Computed values

amorphous In-Ga oxide (In:Ga = 1:5), O atom (bonded to 3 Ga; 2.46 Å from the defect) at an O vacancy holding two H (charge 0; as two H on metals; the missing O was bonded to 3 Ga; nearest metals Ga at 2.0 Å, Ga at 2.1 Å, Ga at 2.5 Å, Ga at 3.4 Å and In at 3.5 Å) by LAK on r²SCAN geometries (remark: such values missed their lab check; a learned potential made the glass) -> nuclear quadrupole coupling constant C_Q of ¹⁷O 4.62 MHz
HZO (HfZrO4) (space group Pc, monoclinic), complex of Hf-site Al and H at an interstitial site (Al_Hf–H_i), polar orthorhombic phase, Hf and Zr in alternate (001) planes, charge -1, spin 1/2, about C1 symmetry, nucleus: Al with 6 O at 1.88 to 2.04 Å, part of the defect, 3.96 Å from the atom with the most spin by DD-PBE0 on HSE06 geometries (remark: this charge is never the stable one; the isotropic part lacks core polarization) -> isotropic hyperfine parameter a for ²⁷Al 0.23 MHz, b(²⁷Al) = (A_∥ − A_iso)/2 0.18 MHz
amorphous In-Ga-Zn oxide (In:Ga:Zn = 1:4:1), O atom (bonded to 1 In and 2 Ga at 1.83 to 2.07 Å), defect-free, quenched sample 8 by LAK on r²SCAN geometries (remark: such values missed their lab check; a learned potential made the glass) -> nuclear quadrupole coupling constant C_Q of ¹⁷O 5.45 MHz
isolated Co adatom on a pseudomorphic Zn monolayer on Cu(100) by r²SCAN+rVV10 (remark: the added element's arrangement is assumed) -> nearest-neighbour distance to Zn at the saddle point for the most facile hop 2.34 Å, height h at the TS of the most favorable hop, above the top atom of the clean surface 1.85 Å, Bader charge in the transition state (TS) of the easiest hop 0.05 e, magnitude of the adatom's Hirshfeld magnetic moment (spin only) at the easiest hop's transition state 2.05 Bohr magnetons
gas-phase ion-pair formation e⁻ + W(CO)4(PMe3) → W(CO)4⁻ + PMe3⁺ + e⁻ by B2GP-PLYP-D3(BJ)//ωB97X-D3(BJ) (remark: not checked against measurements) -> thermochemical onset at 0 K 8.15 eV
amorphous In-Ga-Zn oxide (In:Ga:Zn = 1:1:4), O atom (bonded to 2 Ga and 1 Zn; 3.13 Å from the defect) at interstitial H (charge -1; as a hydroxyl; nearest metals Zn at 2.4 Å, Ga at 2.6 Å, Zn at 2.6 Å, Ga at 2.7 Å and Zn at 2.8 Å) by HSE06 on r²SCAN geometries (remark: such values missed their lab check; a learned potential made the glass; the structure isn't a minimum in HSE06; it may ionize in a larger cell; metals trap two of the electrons, and in HSE06 such forms are almost never as stable as charge +1; includes a lasting rearrangement of the glass) -> nuclear quadrupole coupling constant C_Q of ¹⁷O 6.20 MHz
gaseous Fe(C11H23ClGeN2)(CO)4 (C11H23ClGeN2 has SMILES CC(C)[N]1C(C(C)(C)C)=[N+](C(C)C)[Ge-]1[Cl]), from the crystal with space group Pbca, 8 formula units per primitive cell by rev-vdW-DF2 -> total dipole moment μ_tot 9.16 D, mean distance between bonded iron and carbon atoms 1.774 Å, mean distance between bonded iron and germanium atoms 2.284 Å
MoO2F2* → MoOF2* + O* on Mo(110) already carrying 14.3 × 10¹⁴ Al adatoms/cm², 1.12 nm² of surface per periodic cell by harmonic transition-state theory on rev-vdW-DF2 (remark: this method missed its lab check on clean surfaces' barriers; may be too fast, as any rise to the separated fragments isn't counted) -> log₁₀ of the surface reaction probability per collision from the gas phase at 300 °C 0.0
the aqueous cleavage of the Si-O bond of Si(CH3)3-OSi(OH)3 (a cluster model of a silylated oxide or low-k film) by H3PO4 with H3O⁺, 3 further explicit waters, etchant at 1 mol/L, its parts already together, direct path with no adduct by ωB97M-V/SMD//B3LYP-D4 (remark: this method missed its lab check; the change with temperature is unreliable) -> log10 of the Eyring rate constant per bond (s⁻¹) at 80 °C and 1 M preassociated etchant -3.7, log10 of the Eyring rate constant per bond (s⁻¹) at 160 °C and 1 M preassociated etchant -2.6
Ga-vacancy defect near the interface of a pseudomorphically strained Al0.25Ga0.75N epilayer on GaN(0001), in Al0.25Ga0.75N, 4.2 Å from interface 1 (GaN (0001), Ga face, against Al0.25Ga0.75N), 4 N first neighbours by HSE06 (remark: one site in one model; the defect moves or rebonds away from this site; not converged with the cell's size; this method missed its lab check) -> effective Hubbard correlation energy U of the defect at charge +3 0.98 eV
the reaction RuF5* + H* → RuF4* + HF* on Al/Ru-terminated RuAl(110) by rev-vdW-DF2 (remark: this method puts whole depositions too far uphill) -> energy change of the surface reaction, each species adsorbed on its own 0.24 eV
intermediate species in the vapor-phase ligand exchange of SnCl2 with AlI3 producing SnClI and AlClI2, singlet state, old and new bonds both present by PBE0-D3(BJ)//ωB97X-D3(BJ) (remark: not checked against measurements) -> ΔH(298 K) relative to separated reactants -128.2 kJ/mol
BH3* → BH2* + H* on Ir(111) already carrying 7.8 × 10¹⁴ Cl adatoms/cm², 1.03 nm² of surface per periodic cell by r²SCAN+rVV10//rev-vdW-DF2 (remark: the same calculation in rev-vdW-DF2 missed its lab check on clean surfaces' barriers; the layer rearranges into a higher form than its reference, and a lower one may exist; an adsorbed state may be short-lived; the search may have missed a lower arrangement of the layer; the saddle is mainly another motion than the bond's breaking; further bonds break past the saddle) -> activation energy of the reverse reaction from the separately adsorbed products 0.02 eV
ferroelectric Pca2_1 HfO2(001) film sandwiched between W(110) electrodes under short-circuit conditions, 8 cation planes thick, bcc W strained to fit the film, abrupt single-domain model, polarization counted from cubic fluorite, with 1/2 O removed and 1/2 N added for each outermost cation at its top interface by r²SCAN+rVV10 (remark: not checked against measurements; such voltages were far off in lab checks, mostly with the wrong sign) -> internal bias voltage at zero displacement field (top minus bottom electron barrier height) -0.44 V
the aqueous cleavage of the Si-O bond of Si(OSiH3)(OH)2-OH (a cluster model of SiO2) by two HF, 3 further explicit waters, etchant at 1 mol/L, its parts already together, an alternative to the lowest path found, associative path by ωB97M-V/SMD//B3LYP-D4 (remark: this method missed its lab check) -> ΔG‡ at 25 °C (maximum rise in G from the reactants or any prior minimum) 63.5 kJ/mol
bare β-Ga2O3(010), N atom (bonded to 2 C and Hf, and to Ga of the surface; N-C 1.49 to 1.50 Å, N-Hf 2.22 Å, N-surface Ga 2.02 Å) of intact adsorbed Hf(NMe2)4, coverage 0.73 per nm² by r²SCAN on r²SCAN+rVV10 geometries (remark: the surface is metastable, as it has a lower form; partly dissociated, with a bond stretched by over 18%; a bond of the surface opens) -> Bader effective charge of nitrogen in the ground state -1.26 e, final-state partial charge on N from Bader analysis, including the charge of the core hole -1.19 e, increase in the adsorbate's Bader electron population with the core hole (an overestimate of the charge transfer) 0.28
amorphous InGaZnO4 surface with 6.9 OH groups per nm², band of the O-H stretch of OH bonded to Ga (one mode per cell) at the reacting site after the step O-H* + O-ZnEt* → (O)2Zn* + C2H6 (earlier: ZnEt2 binds at O-H and loses Et as C2H6), cell covering 1.2 square nanometres by PBEsol (remark: not checked against measurements; one small patch, and a learned potential made the glass; the product may have lower forms) -> IR intensity per cell with the field normal to the surface 3.4 km/mol
clean Ru(0001), band of the symmetric Ru-O stretch of O bonded to C and three Ru (mixed with the motion of the slab's own bonds; skeletal bend at Ru bonded to O and 9 Ru; one mode per cell) at the reacting site before the step OMe* → O* + CH3* (earlier: OMe is adsorbed alone), cell covering 1.0 square nanometres by PBEsol -> d_avg of the bonds involved in the stretching mode 2.136 Å
deposition of solid Pt by Pt(CH2CHCH2)2(g) + H2O2(g) → Pt(s) + 2 CH2CCH2(g) + 2 H2O(g) by CCSD(T) with measured sublimation enthalpies -> Δ_rH(298 K) -2.03 eV
iridium dioxide (IrO2) (space group P4_2/mnm, tetragonal), Ta in solid solution, rich limits from the elemental reference phases or the onset of spontaneous vacancy formation, neglecting secondary compound phases by r²SCAN (remark: not checked against measurements; this route is in doubt) -> Q_int (equilibrium, Ir-rich, from the most stable site) 6.86 eV, Q_int (equilibrium, O-rich, from the most stable site) 9.72 eV
dried amorphous SiO2, with strained, exposed Si and 1.4 free OH per nm², surface Si atom (bonded to 4 O, and to C of the adsorbate; 1.4 Å below the adsorbate-free surface's top heavy atom) beside intact adsorbed MgCp2, coverage 0.69 per nm² by HSE06 ΔSCF on r²SCAN+rVV10 geometries (remark: its lab check passed, but had no case like this; one small patch, and a learned potential made the glass; the surface is metastable, as it has a lower form; partly dissociated, with a bond stretched by over 18%; at best metastable, as a reacted form is lower) -> Si 2p3/2 core-level binding energy (CLBE, from the surface's pre-adsorption vacuum level, aligned to one measured peak) 108.83 eV, Si 2p3/2 relative binding energy (substrate line set to zero) -0.02 eV
β-silicon nitride, Ag at an interstitial site (Ag_i), charge -2, spin 1/2, about Cs symmetry, nucleus: N with 3 Si at 1.67 to 1.74 Å, 3.98 Å from the atom with the most spin by HSE06 (remark: this charge is never the stable one) -> PAW-sphere p spin population of the atom 0.006 electrons
3C-SiC (space group F-43m), Co on Si's site, 3C polytype, charge -1, spin 2, about D2d symmetry, nucleus: Si with 4 C at 1.88 to 1.89 Å, 6.16 Å from the atom with the most spin, mean of 4 alike by HSE06 -> Voronoi atomic spin population ρ 0.002 electrons, PAW-sphere p spin population of the atom 0.001 electrons
niobium trialuminide (NbAl3) (space group I4/mmm, tetragonal), D022 structure, shear on the (110) plane in the [1-10] direction, remaining stresses relaxed to zero by RPBE (remark: past the first instability in r2SCAN) -> true shear stress at a shear strain of 19.1% 10.8 GPa, true shear stress at a shear strain of 21% 10.5 GPa, true shear stress at a shear strain of 24.5% 8.77 GPa
regular Si–O bond in the interfacial region of SiO2 on Si(001), 0.5 Å into the Si from interface 1, total charge 0, reaction: Si-O + H2O → Si-OH + H-O by r²SCAN+rVV10 (remark: one path at one site in one model; not checked against measurements) -> energy barrier from the initial state to the transition state 1.49 eV, reverse barrier 0.76 eV, energy change of the reaction (products minus reactants) 0.73 eV
zinc-blende GeSi (space group F-43m), W on Ge's site, ordered model, neutral, 2 unpaired electrons by PBEsol (partly with r²SCAN force constants) + T-matrix (remark: not checked against measurements; leaves out scattering by the defect's spin or reorientation; from a small supercell, whose images affect the defect strongly; the real, disordered material conducts heat much less well) -> lowest resonance frequency in phonon scattering from the phase shifts, including broad resonances 1.9 THz
monoclinic zirconium dioxide, complex of Zr-site Ta and an O monovacancy (TaZr–VO), charge 0, spin 1/2, on the O site with 4 Zr at a mean 2.21 Å, about C1 symmetry, nucleus: Zr with 7 O at 2.04 to 2.27 Å, 3.58 Å from the atom with the most spin by PBEsol on HSE06 geometries -> Voronoi atomic spin population ρ 0.008 electrons
dissociation of SiCl4* into SiCl3* and Cl* on the Si-terminated (112) surface of tetragonal WSi2 precovered with 8.0 Cl atoms/nm², 1.24 nm² of surface per periodic cell by r²SCAN+rVV10//rev-vdW-DF2 (remark: the same calculation in rev-vdW-DF2 missed its lab check on clean surfaces' barriers; the layer has a lower arrangement that the search missed; the barrier may be too high, as the path starts above the reactants' lowest state; the surface itself rearranges; the layer rearranges into a higher form than its reference, and a lower one may exist; may include a further rebuilding of the surface; the clean surface's value is doubtful; it binds differently on the clean surface) -> ΔE_TS relative to the clean surface (gas-phase reference for both) 2.73 eV
wurtzite aluminum nitride (space group P6_3mc, hexagonal), complex of Al-site B and Al-site Mg (BAl–MgAl), q = +1, S = 1, approx. Cs point group by r²SCAN on HSE06 geometries -> spin population summed over all Al atoms 0.00 electrons, spin population summed over all B atoms 0.00 electrons, spin population summed over all Mg atoms 0.02 electrons, spin population summed over all N atoms 1.99 electrons
periodic (111) heterostructure of alternating BaTiO3 and BaZrO3 perovskite layers, 3 and 1 cation planes in turn, stress-free, space group Cm, pseudocubic axes a ≤ b ≤ c by LDA (remark: not checked against measurements; functionals give different space groups) -> length of lattice vector a 3.990 Å, lattice parameter b 3.990 Å, c-axis length 3.996 Å, volume per f.u. 63.61 Å³, average cation–anion–cation bond angle between linked octahedra 177.1 °, largest deviation of α, β or γ from 90° 0.1 °
the reaction Ti(CH3)2Cp2* → Ti(CH2)(CH3)Cp2* + H* on Si-terminated C54-TiSi2(111) precovered with 2.8 (Cp) per nm², 1.82 nm² cell by RPBE//rev-vdW-DF2 (remark: the layer rearranges into a higher form than its reference, and a lower one may exist; the reactant is unbound in this method, so this means little) -> activation energy from the adsorbed reactant 1.65 eV
reaction Ni(Me-amd)2* → Ni(CH3NC(CH3)NCH2)(Me-amd)* + H* on Ni/Si-terminated NiSi(111) precovered with 2.6 N(CH3)2 per nm², 1.54 nm² cell, Me-amd: N,N'-dimethylacetamidinate by optB88-vdW//rev-vdW-DF2 (remark: the same calculation in rev-vdW-DF2 missed its lab check on clean surfaces' barriers; the surface itself rearranges; a bond is so stretched that an adsorbate may be little more than its pieces; the layer rearranges into a higher form than its reference, and a lower one may exist; only an estimate, as no saddle converged) -> activation energy from the adsorbed reactant 1.37 eV